Calculated properties

Within MACE-MPA-0 (machine-learned potential), WAsI in P-6m2 (remark: doubtful: it includes the strain energy of another functional's geometry) is found to have a ΔH$_f$ of 0.36 eV per atom.

Bi1 Sb1 Se1 Te2 in C2/m (C2/m atomic arrangement with 56% mixed pairs) was studied in PBE+D3(BJ), where its ΔH$_f$ equals -0.24 eV per atom.

the Y-Cr-Mn-Fe compound YCr$_4$Mn$_4$Fe$_4$ in I4/mmm was studied in DFT (PBE), where its ΔH$_f$ equals 0.08 eV per atom.

Within DFT (PBEsol), VTaSi4 in C2/m is found to have a ΔH$_f$ of -0.49 eV per atom.

Bi3 Ge1 Sb1 Te7 in P3m1 was studied in r2SCAN+rVV10, where its ΔH$_f$ equals -0.20 eV per atom.

Al1 As4 In5 P2 in Pmm2 was studied in SevenNet-l3i5 (machine-learned potential), where its ΔH$_f$ equals -0.29 eV per atom.

CSi5 in P3m1 was studied in SevenNet-0 (machine-learned potential), where its ΔH$_f$ equals 0.24 eV per atom.

Within DFT (PBE), Pb2Hg2SSe3 in Pm is found to have a ΔH$_f$ of -0.34 eV per atom.

BiNb2PS4 in P-3m1 was studied in DFT (PBE), where its ΔH$_f$ equals -0.67 eV per atom.

ordered LiTa$_{0.5}$Nb$_{0.5}$O$_3$ in R-3 was studied in MACE-MPA-0+D3(BJ) (machine-learned potential), where its ΔH$_f$ equals -2.78 eV per atom.

Within DFT (PBE), zinc-blende SiGe in F-43m is found to have a ΔH$_f$ of 0.03 eV per atom.

ordered Sn$_{0.625}$Si$_{0.375}$ in P3m1 was studied in WC (remark: doubtful: it includes the strain energy of another functional's geometry), where its ΔH$_f$ equals 0.18 eV per atom.

Ge3 O9 Sn1 Ti2 in P4/mmm was studied in LAK (remark: doubtful: it includes the strain energy of another functional's geometry), where its ΔH$_f$ equals -1.85 eV per atom.

Within DFT (PBE), Ag1 B3 P3 in Pm is found to have a ΔH$_f$ of 0.18 eV per atom.

RuCuAl12 in Amm2 was studied in PET-OMat-S (machine-learned potential), where its ΔH$_f$ equals -0.15 eV per atom.

the Ag-Au-Pd-Sn compound AgAuPdSn in Pm was studied in PET-OMat-S (machine-learned potential), where its ΔH$_f$ equals -0.22 eV per atom.

lithium manganese iron oxide (Li$_3$MnFe$_2$O$_6$) in C2/m was studied in PBE+U, where its ΔH$_f$ equals -2.02 eV per atom.

As2 Pt3 Se2 in I2$_1$3 was studied in MACE-MPA-0 (machine-learned potential), where its ΔH$_f$ equals -0.16 eV per atom.

the Zr-Pd compound ZrPd$_5$ in F-43m was studied in PW91 (remark: doubtful: it includes the strain energy of another functional's geometry), where its ΔH$_f$ equals -0.41 eV per atom.

Within LAK, HfPt5 in F-43m (remark: doubtful: it includes the strain energy of another functional's geometry) is found to have a ΔH$_f$ of -0.57 eV per atom.

strontium titanium tin oxide (Sr$_2$TiSnO$_6$) in P4/mcc was studied in optB88-vdW, where its ΔH$_f$ equals -3.01 eV per atom.

the Fe-Cu-Ni compound Fe$_2$CuNi in R-3m was studied in SevenNet-0 (machine-learned potential), where its ΔH$_f$ equals 0.06 eV per atom.

Within DFT (PBE), zirconium vanadium carbide (Zr$_3$V$_3$C) in Fd-3m is found to have a ΔH$_f$ of -0.21 eV per atom.

scandium aluminum nitride (Sc$_2$AlN$_3$) in P-3m1 was studied in DFT (PBEsol), where its ΔH$_f$ equals -1.77 eV per atom.